DFT results

1. W(110) (clean surface), reaction [C4H10O3P]H* + Hf(NMe2)4 → [C4H10O3P]Hf(NMe2)3* + HNMe2 (Hf(NMe2)4 = tetrakis(dimethylamido)hafnium) at a full inhibitor layer of butylphosphonic acid (bound by BuPO3H2 → PC4H10O3* + ½ H2; 5.4 per nm²), less one molecule per cell,, 1.48 nm² cell: r2SCAN+rVV10 (remark: not checked against measurements; the reference layer relaxed to a lower form) ΔETS (vs. separated reactants) 0.76 eV, activation energy Ea referenced to the adsorbed state 1.48 eV
2. porous organosilicate glass (SiCOH) with two methyl groups to three Si (modelled as Si27C18O45H54), reaction Si-CH3 + H2 → Si-H + CH4 of one molecule with one Si-CH3 bond, at one 1.84 Å bond picked as typical, with the attacked Si bonded to 3 O and 1 C, and the leaving C to 3 H and 1 Si at angles of 111°, 111° and 112° to the bond: r2SCAN on r2SCAN+rVV10 geometries (remark: barely checked against measurements; the glass is a bond-switching model; other bonds change too; probably about 0.2 eV too low, to judge by coupled cluster on molecules) energy of the transition state with respect to the separated reactants (free molecule and glass) 3.00 eV, barrier to reaction from the molecule's energetically most favourable state beside the bond 3.00 eV
3. a-Si₃N₄ with 4.3 NH₂/nm² and 4.3 NH/nm², reaction [C2H3O2]* + HfCp2Me2 → Me* + [C2H3O2]Hf(C5H5)2Me (HfCp2Me2 = bis(cyclopentadienyl)dimethylhafnium) at a full inhibitor layer of acetic acid (bound by AcOH + NH2* → C2H3O2* + NH3; 4.3 per nm²), less one molecule per cell,, 1.16 nm² cell: r2SCAN+rVV10 (remark: not checked against measurements; its edge-sharing tetrahedra may be unusually reactive; one patch of a glass that a learned potential made; the slab has a lower form) ΔETS (vs. separated reactants) 1.24 eV, activation energy Ea referenced to the adsorbed state 2.17 eV, reaction energy from the separated reactants to the adsorbed products -1.51 eV, net reaction energy with reactants and products at infinite separation -0.82 eV
4. a-HfO₂ with an OH site density of 6.7 sites/nm², reaction O-H* + HfI4 → O-HfI3* + HI at a full inhibitor layer of butylphosphonic acid (bound by BuPO3H2 + OH* → PC4H10O3* + H2O; 3.3 per nm²), 1.19 nm² cell: rev-vdW-DF2//r2SCAN+rVV10 (remark: not checked against measurements; from a constrained structure, not a true saddle; one patch of a glass that a learned potential made; the true top may be higher) ΔETS (vs. separated reactants) 0.89 eV, activation energy Ea referenced to the adsorbed state 1.42 eV, inhibitor-induced shift in transition-state energy (inhibited minus uninhibited surface, each at its best site) 2.61 eV
5. Mo(110) (clean surface), reaction SiH2(NEt2)2 → C8H21N2Si* + H* (by C-H scission; SiH2(NEt2)2 = bis(diethylamino)silane) at a full inhibitor layer of butanethiol (bound by BuSH → C4H9S* + ½ H2; 5.9 per nm²), 1.54 nm² cell: optB88-vdW//r2SCAN+rVV10 (remark: not checked against measurements; from a constrained structure, not a true saddle) ΔETS (vs. separated reactants) 4.53 eV, activation energy Ea referenced to the adsorbed state 5.25 eV, inhibitor-induced shift in transition-state energy (inhibited minus uninhibited surface, each at its best site) 6.96 eV
6. a-SiCN:H with 39 at.% H (modeled as Si₃₆N₂₂C₂₈H₅₄), reaction Si-H + H2 → Si-H + H2 of one molecule with one Si-H bond, mean over 3 typical bonds: PBE0-D3(BJ) on r2SCAN+rVV10 geometries (remark: barely checked against measurements; the glass is a bond-switching model; probably about 0.2 eV too low, to judge by coupled cluster on molecules) energy of the transition state with respect to the separated reactants (free molecule and glass) 2.47 eV, barrier to reaction from the molecule's energetically most favourable state beside the bond 2.58 eV
7. Si₅₂N₅₆H₁₆ supercell representing Si-rich amorphous SiN:H with 13 at% H, reaction Si-H + H2O → Si-OH + H2 of one molecule with one Si-H bond, mean over 3 typical bonds: r2SCAN on r2SCAN+rVV10 geometries (remark: barely checked against measurements; the glass is a bond-switching model; probably about 0.2 eV too low, to judge by coupled cluster on molecules) energy of the transition state with respect to the separated reactants (free molecule and glass) 1.58 eV, barrier to reaction from the molecule's energetically most favourable state beside the bond 1.84 eV
8. Co(0001) (clean surface), reaction CoCp2 → Co(C5H5)* + C5H5* (CoCp2 = bis(cyclopentadienyl)cobalt) at a full inhibitor layer of bis(dimethylamino)dimethylsilane (bound by SiMe2(NMe2)2 → SiC6H17N2* + ½ H2; 0.7 per nm²), 1.47 nm² cell: optB88-vdW//r2SCAN+rVV10 (remark: not checked against measurements; from a constrained structure, not a true saddle; the inhibitors move aside, over an unknown barrier) ΔETS (vs. separated reactants) 0.03 eV, activation energy Ea referenced to the adsorbed state 1.21 eV, inhibitor-induced shift in transition-state energy (inhibited minus uninhibited surface, each at its best site) 0.86 eV
9. OH-terminated α-cristobalite SiO₂(101), 4.9 single SiOH/nm², reaction O-Sn(NMe2)3* + OH → O-Sn(NMe2)2(NMeCH2)* + H2O (hydrogen abstraction by a radical; following O-H* + Sn(NMe2)4 → O-Sn(NMe2)3* + HNMe2; the grafted Sn is bonded to one O of the surface), 1.63 nm² cell: r2SCAN+rVV10 (remark: not checked against measurements; depends on whether the radical takes a hydrogen bond) relative energy of the transition state (zero = separated reactants) -1.54 eV, reverse activation barrier measured from the adsorbed final state 0.29 eV
10. amorphous Al2O3 with 7.2 OH per nm², reaction [C6H6N]* + HfCl4 → Cl* + [C6H6N]HfCl3 at a full inhibitor layer of aniline (bound by aniline + OH* → C6H6N* + H2O; 4.5 per nm²), 1.11 nm² cell: HSE06-D3(BJ)//r2SCAN+rVV10 (remark: not checked against measurements; from a constrained structure, not a true saddle; one patch of a glass that a learned potential made; the constraint may raise the top; the slab has a lower form; the true top may be higher) ΔETS (vs. separated reactants) 1.71 eV, activation energy Ea referenced to the adsorbed state 2.16 eV
11. hydroxylated m-ZrO₂(1̄11) surface (4.5 bridging OH/nm²), reaction [C5H13O2Si]* + Ru(EtCp)2 → EtCp* + [C5H13O2Si]Ru(EtCp)* (Ru(EtCp)2 = bis(ethylcyclopentadienyl)ruthenium) at a full inhibitor layer of trimethoxy(propyl)silane (bound by Si(nPr)(OMe)3 + H* → SiC5H13O2* + CH4O; 2.3 per nm²), 1.33 nm² cell: HSE06-D3(BJ)//r2SCAN+rVV10 (remark: not checked against measurements; from a constrained structure, not a true saddle; its electronic state is in doubt) ΔETS (vs. separated reactants) 4.76 eV, activation energy Ea referenced to the adsorbed state 5.54 eV
12. (2×1)-reconstructed Si(100) carrying one Cl on every dimer atom, etch step (*Ge)2SiCl2 + Cl(g) → (*Ge)SiCl3 + *Ge• (Cl• breaking the Si-Ge back bond, from the Si side; once the site has reacted with 1 Cl2; Ge in place of two of the site's Si neighbours), 1.18 nm² cell: HSE06-D3(BJ)//r2SCAN+rVV10 with a CCSD(T) cluster correction (remark: this method missed its lab check on barriers; includes the strain of a crowded layer; semilocal DFT tends to lower or remove radicals' barriers; the path was followed in a higher electronic state; the saddle may be that of another motion; without the halogen atom's spin-orbit coupling) apparent activation barrier relative to the separated reactants -0.15 eV
13. Ru(0001) (clean surface), reaction Ta(NMe2)5 → Ta(NMe2)4* + NMe2* (Ta(NMe2)5 = pentakis(dimethylamido)tantalum) at a full inhibitor layer of acetylacetone (enol) (bound by Hacac → C5H7O2* + ½ H2; 2.5 per nm²), 1.57 nm² cell: optB88-vdW//r2SCAN+rVV10 (remark: not checked against measurements; from a constrained structure, not a true saddle; the inhibitors move aside, over an unknown barrier) ΔETS (vs. separated reactants) 1.48 eV, activation energy Ea referenced to the adsorbed state 2.77 eV, inhibitor-induced shift in transition-state energy (inhibited minus uninhibited surface, each at its best site) 3.02 eV
14. amorphous SiOCN with 11% H (modelled as Si40O40N18C10H14), reaction Si-N + HF → Si-F + H-N of one molecule with one Si-N bond, mean over 2 typical bonds: PBE0-D3(BJ) on r2SCAN+rVV10 geometries (remark: barely checked against measurements; the glass is a bond-switching model; probably about 0.2 eV too low, to judge by coupled cluster on molecules; the molecule may have easier ways to react; at some sites the attacked bond doesn't fully break) energy of the transition state with respect to the separated reactants (free molecule and glass) 1.30 eV, barrier to reaction from the molecule's energetically most favourable state beside the bond 1.53 eV
15. bare Cu(111), reaction Hf(NMe2)4 → C8H23HfN4* + H* (by C-H scission; Hf(NMe2)4 = tetrakis(dimethylamido)hafnium) at a full inhibitor layer of 1-hexyne (bound by BuCCH → C6H9* + ½ H2; 6.1 per nm²), less one molecule per cell,, 1.48 nm² cell: optB88-vdW//r2SCAN+rVV10 (remark: not checked against measurements; a surface atom is drawn up, over an unknown barrier; from a constrained structure, not a true saddle) ΔETS (vs. separated reactants) 2.75 eV, activation energy Ea referenced to the adsorbed state 3.85 eV
16. amorphous Si₂₈B₂₄N₅₄C₈H₁₀ cell representing SiBCN with 8 at.% H, reaction B-C + NH3 → B-NH2 + H-C of one molecule with one B-C bond, at one 1.55 Å bond picked as typical, with the attacked B bonded to 2 N and 1 C, and the leaving C to 2 B and 2 Si at angles of 99°, 111° and 118° to the bond: rev-vdW-DF2 on r2SCAN+rVV10 geometries (remark: barely checked against measurements; the glass is a bond-switching model; this glass's gap and easiest reactions may be those of defects; probably about 0.2 eV too low, to judge by coupled cluster on molecules) energy of the transition state with respect to the separated reactants (free molecule and glass) 1.59 eV
17. Pt(111) (clean surface), reaction Ru(tmm)(CO)3 → Ru(tmm)(CO)2* + CO* (Ru(tmm)(CO)3 = tricarbonyl(trimethylenemethane)ruthenium) at a full inhibitor layer of aniline (bound by aniline → aniline*; 1.8 per nm²), less one molecule per cell,, 1.67 nm² cell: optB88-vdW//r2SCAN+rVV10 (remark: not checked against measurements) ΔETS (vs. separated reactants) -3.13 eV, activation energy Ea referenced to the adsorbed state 0.28 eV, inhibitor-induced shift in transition-state energy (inhibited minus uninhibited surface, each at its best site) -0.10 eV, reaction energy from the separated reactants to the adsorbed products -3.52 eV
18. OH-covered wurtzite CoO(0001) (5.7 bridging OH/nm²) as a model for the native oxide on Co, reaction O-H* + HfCl4 → O-HfCl3* + HCl at a full inhibitor layer of aniline (bound by aniline + OH* → C6H6N* + H2O; 3.6 per nm²), 1.40 nm² cell: r2SCAN+rVV10 (remark: not checked against measurements; a higher saddle may lie on the way; from a constrained structure, not a true saddle) ΔETS (vs. separated reactants) -1.59 eV, activation energy Ea referenced to the adsorbed state 0.89 eV, inhibitor-induced shift in transition-state energy (inhibited minus uninhibited surface, each at its best site) 0.93 eV
19. amorphous WO₃ with an OH density of 4.1 nm⁻², as a model of native W oxide, reaction O-H* + MoO2Cl2 → O-MoO2Cl* + HCl at a full inhibitor layer of butanethiol (bound by BuSH + OH* → C4H9S* + H2O; 4.1 per nm²), less one molecule per cell,, 1.46 nm² cell: rev-vdW-DF2//r2SCAN+rVV10 (remark: not checked against measurements; one patch of a glass that a learned potential made) ΔETS (vs. separated reactants) 0.43 eV, activation energy Ea referenced to the adsorbed state 1.17 eV, inhibitor-induced shift in transition-state energy (inhibited minus uninhibited surface, each at its best site) 0.54 eV, reaction energy from the separated reactants to the adsorbed products -0.82 eV, net reaction energy with reactants and products at infinite separation -0.41 eV
20. a-Ta₂O₅ with an OH site density of 4.7 sites/nm², reaction O-H* + HfCl4 → O-HfCl3* + HCl at a full inhibitor layer of trimethoxy(propyl)silane (bound by Si(nPr)(OMe)3 + H* → SiC5H13O2* + CH4O; 1.6 per nm²), 1.27 nm² cell: optB88-vdW//r2SCAN+rVV10 (remark: not checked against measurements; one patch of a glass that a learned potential made; the slab has a lower form) ΔETS (vs. separated reactants) -0.79 eV, activation energy Ea referenced to the adsorbed state 0.70 eV, inhibitor-induced shift in transition-state energy (inhibited minus uninhibited surface, each at its best site) 0.54 eV, reaction energy from the separated reactants to the adsorbed products -1.20 eV, net reaction energy with reactants and products at infinite separation -0.82 eV
21. clean GaN(101̄0) with one Al atom substituted at the nearest same-type surface site not bonded to the reaction site, reaction NH3(g) → NH2* + H* (dissociative adsorption; NH2 goes to the Ga atom and H to the N atom) at two bonded surface atoms (bare Ga and bare N), 1.32 nm² cell: ωB97M-V//r2SCAN+rVV10 (remark: r2SCAN+rVV10 missed its lab check on barriers; a higher saddle may lie on the way) relative energy of the transition state (zero = separated reactants) -0.68 eV, reverse barrier 1.50 eV